Calculated properties

With HSE06 ΔSCF on r2SCAN+rVV10 geometries, we obtain for a Si atom (in H3OSi; bonded to 2 H and O, and to O of the surface) of the adsorbed product of the step O-SiH2I* + H2O → O-SiH2(OH)* + HI (earlier: SiH2I2 binds at O-H and loses I as HI) on amorphous SiO2 with 4.1 OH groups/nm² (surface coverage 0.69 nm⁻²) (remark: its lab check passed, but had no case like this; one small patch, and a learned potential made the glass; the surface is metastable, as it has a lower form; the product may have lower forms) a core-level Si 2p3/2 binding energy (from the vacuum level of the adsorbate-free surface, calibrated to one measured line) of 107.93 eV and a core-level Si 2p3/2 binding-energy shift (relative to the substrate's own line) of -0.98 eV.

With PBEsol ΔSCF on r2SCAN+rVV10 geometries, we obtain for a surface Si atom (bonded to O and 2 Si, and to Cl of the adsorbate; 1.5 Å below the adsorbate-free surface's top heavy atom) beside reacted Cl2 (split into 2 × Cl (on Si)) on OH- and H-passivated Si(100)-2×1 (one of each per dimer, OH lining one side of the row and H the other) (surface coverage 0.85 nm⁻²) (remark: other products may be lower) a core-level Si 2p3/2 binding energy (from the vacuum level of the adsorbate-free surface, calibrated to one measured line) of 105.36 eV and a core-level Si 2p3/2 binding-energy shift (relative to the substrate's own line) of 1.65 eV.

With RPBE ΔSCF on r2SCAN+rVV10 geometries, we obtain for a surface Si atom (bonded to 4 Ni, and to O of the adsorbate; level with the adsorbate-free surface's top heavy atom) beside intact adsorbed O2 on bare NiSi(010), in the setting Pnma, whose b is the shortest axis (coverage 0.89 per nm²) (remark: its lab check passed, but had no case like this; the thin slab distorts; the surface is metastable, as it has a lower form; at best metastable, as a reacted form is lower) a core-level Si 2p3/2 binding energy (from the Fermi level, calibrated to one measured line) of 99.68 eV and a core-level Si 2p3/2 binding-energy shift (relative to the substrate's own line) of 0.00 eV.

Calculations on a Si atom (in C4H11NSi; bonded to 2 C and N, and to N of the surface) of reacted SiMe3(NMe2) (split into C4H11NSi (on N and Si), H (on N) and CH3 (on Si)) on bare β-Si3N4(0001) (coverage 0.67 per nm²) with PBEsol ΔSCF on r2SCAN+rVV10 geometries (remark: its lab check passed, but had no case like this; the surface is metastable, as it has a lower form; other products may be lower) yield a core-level Si 2p3/2 binding energy (from the vacuum level of the adsorbate-free surface, calibrated to one measured line) of 107.71 eV and a core-level Si 2p3/2 binding-energy shift (relative to the substrate's own line) of 0.98 eV.

Calculations on a Si atom (in C4H12NSi; bonded to 2 H and N, and to O of the surface) of the adsorbed product of the step O-H* + SiH2(NHtBu)2 → O-SiH2(NHtBu)* + tBuNH2 on (0001)-oriented α-Al2O3 with its surface hydroxylated to 15.3 bridging OH per nm² (surface coverage 0.73 nm⁻²) with r2SCAN ΔSCF on r2SCAN+rVV10 geometries (remark: its lab check passed, but had no case like this; the product may have lower forms) yield a core-level Si 2p3/2 binding energy (from the vacuum level of the adsorbate-free surface, calibrated to one measured line) of 105.57 eV.

With PBEsol ΔSCF on r2SCAN+rVV10 geometries, we obtain for a surface Si atom (bonded to 3 Co and 2 Si, and to F of the adsorbate; 0.2 Å below the adsorbate-free surface's top heavy atom) beside reacted SF4 (split into FS (on Co and Si) and 3 × F (on Si)) on bare CoSi2(111), ending in a Si-Co-Si trilayer (coverage 0.91 per nm²) (remark: its lab check passed, but had no case like this; other products may be lower) a core-level Si 2p3/2 binding energy (from the Fermi level, calibrated to one measured line) of 100.15 eV and a core-level Si 2p3/2 binding-energy shift (relative to the substrate's own line) of 0.58 eV.

With r2SCAN ΔSCF on r2SCAN+rVV10 geometries, we obtain for a Si atom (in SiH; bonded to H, and to 3 Ir of the surface) of reacted SiH2 (split into SiH (on Ir) and H (on Ir)) on bare Ir(111) (coverage 0.98 per nm²) (remark: its lab check passed, but had no case like this; other products may be lower) a core-level Si 2p3/2 binding energy (from the Fermi level, calibrated to one measured line) of 99.48 eV.